Calculated properties

Calculations on cubic Os₃Sn₇ (Im3̄m) with r2SCAN yield an ωp,mid/ωp,max (principal values) of 1, a solar absorptance of a flat surface of 52 %, a daylight transmittance at a film thickness of 200 nm of 0.00 %, a localised surface plasmon Q factor (−ε1/ε2) for 555 nm light of 0.00, an optical reflectivity at a wavelength of 555 nm of 36 % and a polarization contrast in reflectance at 555 nm of 0 points.

Calculations on orthorhombic Mn₂V₃O₈ (Pca2₁) with r2SCAN+U+rVV10 yield a volume of 11 A^3/atom.

With r2SCAN, we obtain for Zr₂CS MAX phase a ΔEf of -1.6 eV/atom.

Calculations on Ba4O3 (R-3m) with r2SCAN yield a mass per unit volume of 5.40 g cm⁻³, an energy above the convex hull of competing phases of 57 meV per atom, a cohesive energy per atom of 4.70 eV/atom and a D(EF) of 0.40 per eV per atom.